Relaxed structures from a DFT study of Lu on Hf's site next to W on Hf's site in HfO2 (P21/c)

They can include metastable forms, forms that only their symmetry keeps from distorting, and reference structures, such as a clean host or a free molecule. Many lattices were held, and may come from another functional. Learned potentials proposed many of the starting structures, and made any amorphous part.

A supercell with the defect (46 Hf, 1 Lu, 96 O and 1 W atoms, net moment 1 μB), relaxed in HSE06:
144
Lattice="-4.2489 10.3633 -5.2169 4.2489 10.3633 5.2169 11.0918 -5.1816 -5.2374" pbc="T T T"
Lu 7.734 5.366 -8.944
O 6.168 6.555 -7.877
O 6.601 3.79 -7.7
O 6.668 9.044 -7.728
O 8.496 0.903 -7.056
O 3.36 6.048 -7.033
O 8.483 11.24 -7.044
O 8.651 6.067 -6.932
Hf 5.087 4.97 -6.755
Hf 5.088 10.138 -6.76
Hf 7.276 2.359 -6.333
Hf 2.195 7.552 -6.309
Hf 7.311 7.556 -6.3
O 9.076 3.513 -6.066
O 9.008 -1.694 -6.025
O 3.909 3.463 -6.024
O 3.909 8.643 -6.026
O -1.228 8.674 -5.984
O 9.012 8.664 -6.028
O 10.806 -3.883 -5.404
O 5.749 1.259 -5.353
O 10.85 1.274 -5.353
O 10.805 6.402 -5.384
O 10.854 11.593 -5.35
O 0.627 6.431 -5.338
O 5.739 6.426 -5.319
O 0.631 11.617 -5.335
O 5.736 11.608 -5.343
O 6.231 3.921 -5.113
O 1.104 9.096 -5.09
O 6.225 9.091 -5.125
O 8.061 1.735 -4.453
O 2.933 6.898 -4.423
O 8.032 6.915 -4.414
O 2.934 12.078 -4.429
O 8.043 12.075 -4.435
O -2.16 12.161 -4.447
Hf 9.755 7.988 -4.153
Hf -0.472 13.172 -4.153
Hf 9.754 13.168 -4.161
Hf 9.785 -2.387 -4.147
Hf 4.653 2.811 -4.146
Hf 9.773 2.802 -4.133
Hf -0.446 7.961 -4.141
Hf 4.652 7.982 -4.144
Hf 4.651 13.168 -4.147
Hf 6.886 0.219 -3.703
Hf 11.99 0.217 -3.708
Hf 1.765 5.388 -3.696
Hf 6.869 5.396 -3.698
Hf 11.977 5.403 -3.714
Hf 1.758 10.583 -3.69
Hf 6.872 10.575 -3.706
Hf 11.983 10.572 -3.717
Hf 6.875 15.763 -3.706
O 8.597 -0.872 -3.423
O 3.484 4.316 -3.422
O 8.589 4.307 -3.432
O 3.467 9.481 -3.414
O 8.587 9.486 -3.417
O 3.475 14.669 -3.417
O 8.593 14.684 -3.431
O -1.512 9.481 -3.295
O 10.415 6.516 -2.751
O 5.313 1.334 -2.736
O 10.418 1.339 -2.739
O 0.21 6.53 -2.725
O 5.309 6.521 -2.721
O 0.165 11.657 -2.705
O 5.31 11.695 -2.738
O 10.42 11.675 -2.742
O 5.306 16.881 -2.733
O 5.786 -1.331 -2.496
O 5.788 3.848 -2.507
O 10.898 3.843 -2.53
O 0.665 3.855 -2.501
O 5.784 9.028 -2.511
O 10.9 9.027 -2.508
O 0.668 14.191 -2.499
O 5.784 14.208 -2.507
O 0.672 9.065 -2.436
O 2.504 0.875 -1.819
O 7.624 0.877 -1.83
O 7.615 6.047 -1.812
O 2.507 6.056 -1.813
O 12.716 6.061 -1.839
O 2.516 11.249 -1.827
O 7.617 11.233 -1.824
O 2.504 16.418 -1.811
Hf 4.215 -0.215 -1.529
Hf -0.896 4.965 -1.521
Hf 4.23 4.97 -1.531
Hf 9.332 4.967 -1.543
W -0.911 10.106 -1.532
Hf 4.223 10.149 -1.539
Hf 9.33 10.14 -1.541
Hf -0.894 15.325 -1.53
Hf 4.21 15.319 -1.535
Hf 1.332 2.379 -1.081
Hf 6.442 2.376 -1.093
Hf 11.55 2.372 -1.098
Hf 1.343 7.551 -1.08
Hf 6.44 7.556 -1.088
Hf 11.56 7.561 -1.094
Hf 1.308 12.716 -1.094
Hf 6.444 12.738 -1.094
Hf 1.31 17.926 -1.085
O 3.059 3.479 -0.827
O 8.162 3.458 -0.817
O 13.23 3.479 -0.82
O 8.155 8.642 -0.808
O 3.047 8.652 -0.8
O 3.031 13.82 -0.807
O 4.871 6.444 -0.112
O 9.992 6.439 -0.132
O 4.875 11.621 -0.129
O 0.189 19.406 0.046
O 0.236 3.945 0.112
O 5.365 3.932 0.1
O 10.461 3.925 0.097
O 0.191 9.142 0.066
O 5.357 9.11 0.1
O 10.46 9.112 0.107
O 0.238 14.264 0.116
O 5.346 14.283 0.107
O 2.055 6.926 0.804
O 7.184 6.897 0.793
O 12.3 6.905 0.79
O 2.044 12.082 0.79
O 7.191 12.078 0.786
O 2.063 17.277 0.804
Hf 3.791 7.997 1.08
Hf 8.9 7.988 1.076
Hf 3.778 13.168 1.073
Hf 6.007 5.397 1.523
Hf 6.007 10.582 1.517
O 2.627 4.341 1.794
O 2.597 9.494 1.801
O 7.721 9.481 1.813
O 2.608 14.672 1.81
O 4.443 6.519 2.494
O 4.444 11.697 2.47
O 4.918 9.033 2.699
Hf 3.347 10.151 3.686
